First-principles data

the reaction Ru(C2H5)Cp(CO)2* → Ru(cyclo[CCHCHCHCH])(C2H5)(CO)2* + H* on Ru(0001) precovered with 5.0 C2H5 per nm² (A = 1.59 nm²) was studied in rev-vdW-DF2 (remark: this method missed its lab check on clean surfaces' barriers; the layer rearranges into a higher form than its reference, and a lower one may exist; the search may have missed a lower arrangement of the layer; it binds differently on the clean surface), where its change in apparent activation energy relative to the clean surface, both measured from the gas phase equals 1.95 eV.